First-principles data

PBEsol on r²SCAN+rVV10 geometries run on free-standing slab model of the (010) surface of polar orthorhombic Pmn2_1 HfO2 containing 8 cation layers, Miller indices referred to a 3.4 × 5.1 × 3.8 Å cell, clean surface (remark: not checked against measurements; it may have no barrier to the lower form; only metastable) finished: surface energy γ (mean of both faces) = 0.94 J/m^2, energy measured from that of the bulk P21/c monoclinic structure = 305.0 meV per cation, abs(E_vac(top face) − E_vac(bottom face)) = 0.00 eV
r2SCAN run on amorphous 1:1:4 indium-gallium-zinc oxide, Zn atom (with a share of the trapped electrons; neighbours O at 1.96, 2.09 and 2.19 Å; nearest metal Ga at 2.57 Å; 1.72 Å from the defect) at an O vacancy (charge 0; the missing O was bonded to 1 In, 1 Ga and 2 Zn; nearest metals Ga at 1.6 Å, Zn at 1.7 Å, In at 2.4 Å, Zn at 2.6 Å and Zn at 3.3 Å) (remark: such values missed their lab check; a learned potential made the glass) finished: ⁶⁷Zn NMR quadrupolar coupling parameter C_Q = -23.5 MHz, ηQ = 0.72
ωB97X-D3(BJ) run on gas-phase protolysis Pt(acac)2 + HCl → Pt(acac)Cl + Hacac, Hacac: acetylacetone (enol), acac: acetylacetonate finished: entropy of reaction at 298 K and 1 bar = 90.1 J/(mol K), ZPE correction to ΔH_rxn = 3.6 kJ/mol
ωB97M-V//r²SCAN+rVV10 run on amorphous SiO2 surface bearing 4.1 OH groups per nm², reaction [C2H2N3]* + Ru(EtCp)2 → EtCp* + [C2H2N3]Ru(EtCp) (Ru(EtCp)2 = bis(ethylcyclopentadienyl)ruthenium) at a full inhibitor layer of 1,2,4-triazole (bound by triazole + OH* → C2H2N3* + H2O; 3.4 per nm²), lateral cell area: 1.45 nm² (remark: not checked against measurements; one patch of a glass that a learned potential made; the by-product is still bonded; the slab has a lower form) finished: E_rxn (isolated reactants to intermediate, byproduct retained) = 1.21 eV
r2SCAN run on InGaZnO4 (amorphous, quench rate = 270 K/ps), Ga atom (bonded to 4 O; 3.65 Å from the defect) at interstitial H (charge +1; as a hydroxyl; nearest metals Ga at 2.3 Å, Zn at 2.5 Å, Zn at 2.7 Å, In at 2.8 Å and In at 3.5 Å) (remark: such values missed their lab check; a learned potential made the glass; includes a lasting rearrangement of the glass) finished: ⁷¹Ga C_Q = 10.4 MHz, ηQ = 0.16
LAK + Boltzmann transport with a constant mean free path run on alpha-tungsten monoboride [I4_1/amd], r²SCAN geometry (remark: not checked against measurements) finished: transverse orbital magnetoresistance ratio averaged over three axes for field times mean free path of 100 T nm = 1.1 %, transverse orbital magnetoresistance ratio averaged over three axes for field times mean free path of 1000 T nm = 36 %, three-axis-averaged longitudinal orbital magnetoresistance at Bλ = 100 T·nm = 0.63 %, three-axis-averaged longitudinal orbital magnetoresistance at Bλ = 1000 T·nm = 20 %
r²SCAN+rVV10//rev-vdW-DF2 run on reaction H2* → 2 H* on Si-terminated tetragonal MoSi2(112) precovered with 14.5 O per nm², simulation cell of 1.24 nm² in the surface plane (remark: the same calculation in rev-vdW-DF2 missed its lab check on clean surfaces' barriers; the layer has a lower arrangement that the search missed; the surface itself rearranges; may include a further rebuilding of the surface; it binds differently on the clean surface) finished: ETS(covered) − ETS(clean), both relative to the gas phase = 0.48 eV
RPBE run on titanium disilicide [Fddd], substitutional Mn impurity at the Si site (MnSi), a < b < c axis setting finished: Mn defect site moment along the supercell's total magnetic moment = 2.95 μ_B